{"formula": "Na₂SiSe₃", "sg": "Cmc2₁", "xc": "SCAN", "remark": "doubtful: the cell isn't fully relaxed", "energy of formation [eV/atom]": -0.95}
{"formula": "B4NPSb2", "sg": "R3m", "xc": "PET-MAD-S 1.6 (machine-learned potential)", "energy of formation [eV/atom]": 0.40}
{"formula": "In₅P₂N₂Sb", "sg": "C2", "xc": "r2SCAN meta-GGA", "energy of formation [eV/atom]": -0.11}
{"formula": "Sc₂InGaN₄", "sg": "Imm2", "xc": "WC", "remark": "doubtful: it includes the strain energy of another functional's geometry", "energy of formation [eV/atom]": -1.15}
{"formula": "Li3MoO3H3", "sg": "R3", "xc": "GGA-PBEsol", "energy of formation [eV/atom]": -1.25}
{"formula": "Ti₃Fe₂Pd", "sg": "P4/mmm", "xc": "DFT-LDA", "energy of formation [eV/atom]": -0.55}
{"formula": "CaPtSb₂", "sg": "P4/nmm", "xc": "SevenNet-0 (machine-learned potential)", "energy of formation [eV/atom]": -0.68}
{"formula": "MgAg₂C₂O₆", "sg": "P3̄", "xc": "SCAN", "remark": "doubtful: it includes the strain energy of another functional's geometry", "energy of formation [eV/atom]": -1.45}
{"formula": "C₁₂H₁₀Cl₂ZnN₂O₄", "sg": "P1̄", "xc": "r2SCAN+D3(BJ)", "energy of formation [eV/atom]": -0.47}
{"formula": "ErFe2C2", "sg": "Fddd", "xc": "GGA-PBE", "energy of formation [eV/atom]": -0.28}
{"formula": "Pb5SSe4", "sg": "I4/m", "xc": "DFT-LDA", "remark": "doubtful: it includes the strain energy of another functional's geometry", "energy of formation [eV/atom]": -0.54}
{"formula": "NiPdSe2", "sg": "Pnnm", "xc": "MACE-MPA-0 (machine-learned potential)", "energy of formation [eV/atom]": -0.25}
{"formula": "Rh5Zn4Al", "sg": "P4/mmm", "xc": "r2SCAN meta-GGA", "energy of formation [eV/atom]": -0.61}
{"formula": "Pb₂Zn₄SSe₅", "sg": "Cm", "xc": "HSE06 hybrid DFT", "energy of formation [eV/atom]": -0.68}
{"formula": "Li₂SrSe₂", "sg": "P3̄m1", "xc": "RPA@r2SCAN", "remark": "doubtful: it includes the strain energy of another functional's geometry", "energy of formation [eV/atom]": -1.81}
{"formula": "Cs₂Rb₂Ag₂PAs", "sg": "Pm", "xc": "r2SCAN meta-GGA", "energy of formation [eV/atom]": -0.45}
{"formula": "AuAg₂In₂", "sg": "I4mm", "xc": "rMS-RPBEl", "remark": "doubtful: it includes the strain energy of another functional's geometry", "energy of formation [eV/atom]": -0.06}
{"formula": "Co₂PtCu₂Al₃", "sg": "Pmm2", "xc": "GGA-PBEsol", "energy of formation [eV/atom]": -0.41}
{"formula": "CdPbAs₂", "sg": "Ama2", "xc": "HSE06 hybrid DFT", "remark": "doubtful: it includes the strain energy of another functional's geometry", "energy of formation [eV/atom]": -0.03}
{"formula": "Pd₄Cu₃Ga", "sg": "Cmmm", "case": "Cmmm site ordering, fraction of unlike pairs = 42%", "xc": "rMS-RPBEl", "remark": "doubtful: it includes the strain energy of another functional's geometry", "energy of formation [eV/atom]": -0.35}
{"formula": "IrCo₅Ni", "sg": "Cmcm", "xc": "GGA-PBEsol", "energy of formation [eV/atom]": 0.04}
{"formula": "Hf₃Si₄C₇", "sg": "R3m", "xc": "SevenNet-0 (machine-learned potential)", "energy of formation [eV/atom]": -0.19}
{"formula": "Pb₅Hg₂Se₂Te₅", "sg": "R3m", "xc": "BEEF-vdW", "remark": "doubtful: it includes the strain energy of another functional's geometry", "energy of formation [eV/atom]": -0.28}
{"formula": "Mg₂ZrCu", "sg": "Cmcm", "xc": "r2SCAN meta-GGA", "energy of formation [eV/atom]": -0.01}
{"formula": "Ba₂MoWO₈", "sg": "I4̄", "xc": "AM05", "remark": "doubtful: it includes the strain energy of another functional's geometry", "energy of formation [eV/atom]": -2.64}
{"formula": "TiMnSe₄", "sg": "C2/m", "xc": "r2SCAN+rVV10", "energy of formation [eV/atom]": -0.98}
{"formula": "Pb₂As₂S₃Po₂", "sg": "P3̄m1", "xc": "r2SCAN+rVV10", "energy of formation [eV/atom]": -0.31}
{"formula": "HgZn₂Te₃", "sg": "Cc", "xc": "r2SCAN meta-GGA", "energy of formation [eV/atom]": -0.44}
{"formula": "GeSi₅C₂", "sg": "Pm", "xc": "r2SCAN meta-GGA", "remark": "doubtful: it includes the strain energy of another functional's geometry", "energy of formation [eV/atom]": 0.37}
{"formula": "TaVPt₂", "sg": "P4/mmm", "xc": "rev-vdW-DF2", "remark": "doubtful: it includes the strain energy of another functional's geometry", "energy of formation [eV/atom]": -0.58}
{"formula": "Y₄Zn₂Al", "sg": "R3̄m", "xc": "GGA-PBEsol", "energy of formation [eV/atom]": -0.23}
{"formula": "Nb₄W₃Mo₂", "sg": "P3̄m1", "xc": "GGA-PBEsol", "energy of formation [eV/atom]": -0.09}